Calculated properties

LiI (Fm-3m, No. 225), S_I, 1 in every 27 substituted by AM05 (remark: doubtful: it includes the strain energy of another functional's geometry) -> substitution energy E_sub 1.9 eV
GaSe (P-6m2) by r²SCAN+D3(BJ) -> lattice parameter a 3.753 angstrom, unit-cell parameter c 16.07 angstrom; vs measured: a = 3.75, c = 15.9 Å (ε)
La₃YSb₄ (Cmmm, No. 65), V_Sb (q = 0) (next to 4 La and 2 Y), 32-site supercell by DFT (r2SCAN) -> mean outward NN displacement Δr around the defect 0.077 angstrom, largest displacement magnitude among host-lattice atoms 0.130 angstrom
Rh₈Pt (I4/mmm, No. 139) by SevenNet-0 (machine-learned potential) -> lowest zone-centre optic mode frequency (negative when imaginary) 85.30 1/cm
LuPo (Fm-3m, No. 225), La_Lu, 1 in every 16 substituted by PET-MAD-S 1.6 (machine-learned potential) -> substitution energy E_sub -1.6 eV
Th3ZrN4I4 (I4mm) by SevenNet-l3i5+D3(BJ) (machine-learned potential) (remark: doubtful: the cell and its end members may not have kept one structure) -> E_mix (ref. ThNI and ZrNI, both P4/nmm) -5.506 meV atom⁻¹
Ti5Mo3C2N2 (C2), B substituting for C (next to 3 Mo and 3 Ti), 1 in 6 by hybrid DFT (HSE06) -> average DOS within approximately ±0.4 eV of the Fermi level 0.387 states/eV per atom
ordered PbS₀.₇₅Se₀.₂₅ (Pmmn, No. 59), (010) face, slab thickness = 9.0 Å by hybrid DFT (HSE06) -> specific surface energy 0.2 J m-2
W₂FeB₂ (P4/mbm, No. 127), Se_B, 1 in every 12 substituted by hybrid DFT (HSE06) -> average DOS within approximately ±0.4 eV of the Fermi level 0.360 states/eV per atom, spin polarization near the Fermi level 6.03 %, total spin moment per cell 16.72 μB, largest atomic spin magnetic moment 2.688 μB
zinc-blende GaP (F-43m), Bi substituting for P, 6.25% Bi by hybrid DFT (HSE06) -> calculated largest energy gap near the Fermi level 1.833 eV, calculated E_gap (HOMO-LUMO) 1.833 eV; vs measured: undoped GaP (zincblende, F-43m): band gap 2.25 eV (indirect)
ordered InP₀.₅As₀.₅ (Cm, No. 8), V_In (q = 0) (site 2 of 8), 32-atom supercell, elemental reference states by PET-OMAD-S (machine-learned potential) -> defect formation enthalpy ΔH_f 3.9 eV
KEuPdO3 (C2/m), (100) surface, 6.3 Å film by DFT-PBEsol -> largest atomic spin magnetic moment 6.226 μB
ordered CdS₀.₁₂₅Se₀.₁₂₅Te₀.₇₅ (Cm, No. 8), Cd_Te (q = 0) (site 6 of 6), 32-site supercell by mBEEF -> calculated E_gap (HOMO-LUMO) 0.141 eV
Ti₂Cr₂C₃ (C2/m, No. 12) by DFT (LDA) -> average DOS within approximately ±0.2 eV of the Fermi level 0.666 states/eV per atom
Ag5Cu6Al (Cm), neutral H interstitial, 36-atom cell, from the pure elements by SG4 (remark: doubtful: it includes the strain energy of another functional's geometry) -> defect formation enthalpy ΔH_f 0.3 eV
ZrSeTe (P2₁/m, No. 11) by r²SCAN+D3(BJ) -> average DOS within approximately ±0.2 eV of the Fermi level 0.083 states/eV per atom
Mn₃Fe₃PtNi (P4mm, No. 99), Cr_Mn (next to 4 Fe, 4 Mn and 4 Ni), 1 in every 12 substituted by DFT-PBEsol (remark: doubtful) -> substitution energy E_sub 0.1 eV
RbHS (R3m, No. 160), Sᵢ (q = 0), 36-atom supercell, elemental reference states by optPBE-vdW (remark: doubtful: it includes the strain energy of another functional's geometry) -> defect formation enthalpy ΔH_f 0.8 eV
tetragonal spinel ZnV₂O₄, Pb_Zn, 1 in every 4 substituted by DFT (r2SCAN) (remark: not the ground state) -> lattice parameter a 6.010 angstrom, unit-cell parameter c 8.553 angstrom, average of the 4 shortest interatomic distances from the doping site 2.259 angstrom, relative change in volume per atom 5.142 %
LiY (Cmmm, No. 65) by HSE03 -> volume 26 Å³ per atom
Fr₂Tl₃I₅ (C2/m, No. 12) by DFT-PBEsol -> G_VRH 4.34 GPa, Young's modulus (Voigt–Reuss–Hill average) 11.65 GPa, Poisson's ratio (Hill) 0.342, polycrystalline longitudinal sound velocity 1.761 km/s, polycrystalline transverse sound velocity 0.863 km/s
Zr2Ni3CuGa2 (P3m1), (11-20) surface, 6.1 Å film by DFT (r2SCAN) -> specific surface energy 2.0 J m-2
Li₂TeF₆ (P-31m, No. 162), (10-11) face, slab thickness = 9.6 Å by hybrid DFT (HSE06) -> calculated band gap 5.4 eV
Ti₂C (Pnma, No. 62) by hybrid DFT (HSE06) -> calculated band gap 0.0 eV